DFT results

We ran hybrid DFT (HSE06) on H interstitial near the SiO2–Si(110) interface (0.0 Å on the Si side of interface 2, coordinated by 1 O at charge +1 and by 1 Si at charge -1) (remark: one site in one model; a charge may be bound only by the small cell; this method missed its lab check) and found that its isotropic Si-29 hyperfine coupling constant of the atom with the largest spin density, charge state 0 is -282.1 MHz.